Calculated properties

With PBEsol on HSE06 geometries, we obtain for Os on Ga's site in InGaZnO4 [P2/m] (Ga and Zn ordered in rows, charge +3, spin 1, about Cs symmetry, nucleus: O with 1 Os at 1.80 Å, 1 Ga at 2.10 Å and 1 Zn at 2.19 Å, 1.8 Å from the atom with the most spin, mean of 2 alike) an isotropic ¹⁷O hyperfine coupling a of -3.72 MHz, an axial ¹⁷O hyperfine coupling b (A∥ = a + 2b) of -13.1 MHz, a quadrupole coupling eQVzz/h of ¹⁷O of 6.00 MHz and a net spin on the atom (in its Voronoi cell) of 0.161 electrons.
With transition-state theory on optB88-vdW//r2SCAN+rVV10, we obtain for the reaction HfCl4 → HfCl3* + Cl* at a full inhibitor layer of p-toluidine (bound by toluidine → C7H8N* + ½ H2; 2.0 per nm²) on clean W(110) (1.48 nm² supercell, gas pressure 10 Pa) (remark: not checked against measurements; an unconfirmed saddle; the product can fall back, so it assumes a further step that takes 1 s; with estimated vibrations) a log10 of the net rate per site in s⁻¹, ignoring competing reactions (150 °C) of -8.3, a log10 of the net rate per site in s⁻¹, ignoring competing reactions (250 °C) of -8.7 and a log10 of the net rate per site in s⁻¹, ignoring competing reactions (350 °C) of -9.5.
Calculations on Ti(HF)(NH)F3 adsorbed on the N/Ti-terminated TiN(100) surface with rev-vdW-DF2 (remark: some starts fell apart, so it may be short-lived) yield a Ti-N bond length within the adsorbate of 1.81 Å and a N-H bond length within the adsorbate of 1.02 Å.
Calculations on the adsorbed product of the step N-H* + AlMe3 → N-AlMe2* + CH4 on AlN(10-10), with one NH2 on each top Al and one H on each top N (coverage 1.08 per nm²) with r2SCAN on r2SCAN+rVV10 geometries (remark: the product may have lower forms) yield a shift of the vacuum level by the adsorbate (relative to the adsorbate-free surface) of 0.25 eV.